Crystal	Space group	Theory	Volume [Å³/atom]
orthorhombic LiCu2F5	Cmcm	PBEsol	12.0